Calculated properties

ZrMoO$_5$ (C2/c); r²SCAN shifted to the HSE06 gap; direct-transition absorption onset at α = 1 × 10⁴ cm⁻¹: 3.94 eV; theoretical onset energy in excess of the band gap E$_g$: 0.36 eV; direct-transition absorption onset at α = 10 × 10⁴ cm⁻¹: 4.58 eV; optical absorption coefficient for vertical transitions at a wavelength of 589 nm: 0.00 per μm; ideal solar cell efficiency η (thickness L = 0.5 μm, direct absorption): 0.2 %
Ca2Pd4ZnSn3 (P-4m2); r2SCAN; volume-normalised absorption cross-section of a small spherical particle in water over 400–700 nm: 35 μm²/μm³; volume-normalised absorption cross-section of a small spherical particle in water over 700–1350 nm: 4.6 μm²/μm³